Simulation summary

1. bare W(110) slab, reaction Hf(NMe2)4 → C8H23HfN4* + H* (by C-H scission; Hf(NMe2)4 = tetrakis(dimethylamido)hafnium) at a full inhibitor layer of butanoic acid (bound by nPrCOOH → C4H7O* + O* + ½ H2; 4.0 per nm²), at a gas pressure of 10 Pa, in a 1.48 nm² simulation cell: transition-state theory on rev-vdW-DF2//r2SCAN+rVV10 (remark: not checked against measurements; an unconfirmed saddle; with estimated vibrations) Arrhenius parameter Ea for the rate constant from the adsorbed state at 250 °C 0.68 eV, log10 k_fwd (k_fwd in s⁻¹, adsorbed reactant) at 250 °C 2.0, base-10 logarithm of the reactive sticking coefficient, 250 °C -10.7
2. a-InGaZnO4 (low density, 4.75 g/cc), O atom (bonded to 2 In and 1 Zn; 2.55 Å from the defect) at interstitial H (charge -1; as H on metal; nearest metals Ga at 1.6 Å, In at 2.6 Å, Zn at 2.7 Å, In at 3.4 Å and Ga at 3.6 Å): LAK on r2SCAN geometries (remark: such values missed their lab check; a learned potential made the glass; usually not the lowest form at this charge) ¹⁷O quadrupole coupling C_Q (eQV_zz/h) 5.38 MHz
3. diamond-cubic Ge (space group Fd-3m), Ga on Ge's site, at the measured lattice, charge -1, atom: Ge with 1 Ga at 2.42 Å and 3 Ge at 2.44 to 2.45 Å, 2.4 Å from the defect: r2SCAN ΔSCF (remark: such values missed their lab check; one k-point can split like atoms by about 0.3 eV) Ge 2p core-level shift (CLS) referenced to the ideal bulk crystal -0.52 eV, initial-state Ge 2p binding-energy shift with respect to the pristine crystal -0.51 eV, final-state term of the Ge 2p CLS (referenced to the defect-free bulk) -0.01 eV
4. cubic Y2O3 (space group Ia-3), Al_Y center, ground-state structure at each charge state q: DD-r2SCAN (remark: not checked against measurements) V_rel (q = -1, EF = VBM) -10.0 Å^3, relaxation volume for q = -1, EF at the CBM -14.6 Å^3